We ran DFT-r2SCAN on Cs$_2$NaRuC$_6$N$_6$ (No. 225) and found that its energy of formation is -0.23 eV per atom.

When Cs2La2TeSe3 (P3m1) (+3% biaxial strain in the (11-20) plane) is calculated with DFT-HSE06 (remark: doubtful), the mean electron mass is 0.56 electron masses.

When Hf2Zr2C3O (R-3m) is calculated with DFT-PBEsol, the density of states within about 0.2 eV of the Fermi level is 0.299 states/eV per atom, the shear modulus (Hill average) is 158.9 GPa, the Young's modulus (Hill average) is 387.5 GPa, the elastic constant C11 is 453.6 GPa, the elastic constant C12 is 114.8 GPa and the elastic constant C13 is 133.9 GPa.

We ran DFT-r2SCAN on LaFe$_4$Al$_8$ (No. 139) (at 5 GPa) and found that its transverse speed of sound in a polycrystal is 4.264 km/s and its elastic Debye temperature is 574.6 K.

When Sr$_3$PbSn$_2$O$_9$ (No. 164) (at 16 GPa) is calculated with DFT-HSE06, the volume is 12.8 Å³ per atom.

We ran DFT-PBEsol on Rb$_2$TaSBr$_5$ (No. 107) and found that its volume is 31.3 Å³ per atom.

When BeCaO$_2$ (No. 122) (+0.5% biaxial strain in the (001) plane) is calculated with DD-PBE0, the calculated band gap is 7.57 eV.

We ran DFT-r2SCAN on Mn$_4$Co$_2$GaSi (No. 115) (+2.4% biaxial strain in the (001) plane, other dimensions held) (remark: doubtful: the run may have ended in a false, metastable or unconverged electronic or spin state) and found that its density of states within about 0.2 eV of the Fermi level is 0.789 states/eV per atom, its spin polarisation near the Fermi level is -45.09 % and its largest spin moment on one atom is 3.249 μB.

When Mg$_2$ScPd$_3$ (No. 123) is calculated with PET-OMat-S (machine-learned potential), the lowest optical phonon at the zone centre (negative if imaginary) is 84.72 cm⁻¹.

When Y$_3$Au$_4$As$_4$ (No. 71) is calculated with DFT-PBEsol, the energy of formation is -0.68 eV per atom.

We ran DFT-PBEsol on Hf$_2$CoSi$_2$ (No. 12) (+3% biaxial strain in the (001) plane, other dimensions held) and found that its density of states within about 0.2 eV of the Fermi level is 0.678 states/eV per atom, its energy relative to the unstrained cell is 34.07 meV/atom and its mean in-plane stress, positive in tension is 11.24 GPa.

We ran HSE06@PBE on ordered Mg$_{0.5}$Cd$_{0.5}$Se (No. 166) and found that its calculated smallest direct gap is 1.596 eV.

We ran DFT-r2SCAN on ordered SrIn$_{1.5}$Ga$_{0.5}$O$_4$ (No. 166) and found that its mean electron mass is 0.30 electron masses.

When VRuNiSi3 (R3m) is calculated with PET-OMat-S (machine-learned potential) (remark: without LO-TO splitting), the top optical phonon is 332 cm⁻¹.

We ran DFT-r2SCAN on Cu4Ni2SiGeO10 (Cm) and found that its shortest distance from Ni to its first shell of neighbours is 2.016 Å and its longest distance from Ni to its first shell of neighbours is 2.173 Å.

When TaMo$_2$S$_3$Se$_3$ (No. 8) (+0.5% biaxial strain in the (001) plane) is calculated with r²SCAN+D3(BJ), the density of states within about 0.2 eV of the Fermi level is 0.319 states/eV per atom, the energy relative to the unstrained cell is 0.281 meV/atom and the mean in-plane stress, positive in tension is 0.626 GPa.

When AuAg$_2$Te$_2$ (No. 12) (+2.4% biaxial strain in the (010) plane) is calculated with DFT-r2SCAN, the density of states within about 0.2 eV of the Fermi level is 0.235 states/eV per atom.

When Ag$_5$Ga$_3$ (No. 12) is calculated with DFT-r2SCAN, the volume is 16.9 Å³ per atom.

When ordered NiGe$_{0.25}$Si$_{0.75}$ (No. 99) is calculated with DFT-PBEsol, the volume is 11.7 Å³ per atom.

We ran DFT-PBEsol on NaScAs$_2$O$_7$ (No. 5) (-1% biaxial strain in the (001) plane) and found that its calculated band gap is 3.65 eV.

We ran DFT-HSE06 on RbAuS$_2$ (No. 63) and found that its calculated band gap is 2.04 eV.

We ran DFT-PBEsol on Rh$_3$Co (No. 221) and found that its lattice constant a is 3.722 Å, its density is 11.84 g/cm³, its mean distance to the nearest neighbour is 2.632 Å, its shortest distance from Rh to its first shell of neighbours is 2.632 Å and its longest distance from Rh to its first shell of neighbours is 2.632 Å.

We ran DFT (LDA) on Mo$_2$GaC (No. 187) and found that its calculated band gap is 0.00 eV. Experiment gives Mo2GaC (MAX phase) a band gap of 0 eV (a metal, no gap).

We ran DFT-r2SCAN on Ba2MnO4 (I4/mmm) and found that its volume is 14.6 Å³ per atom.